Calculated properties

| Compound | Case | Method | Remark | ¹⁷O quadrupole coupling constant (C_Q) [MHz] | η (EFG) |
|---|---|---|---|---|---|
| amorphous InGaZnO4 of low density (4.75 g/cm³) | O atom (bonded to 1 In, 1 Ga and 1 Zn at 1.81 to 2.14 Å), defect-free, quenched sample 4 | DFT (r2SCAN) | such values missed their lab check; a learned potential made the glass | 5.51 | 0.28 |